We ran r2SCAN meta-GGA on orthorhombic Ti3Mo2WGe2Si (Amm2) and found that its mean separation ⟨d⟩ between tungsten and its 4 closest neighbors is 2.545 angstrom.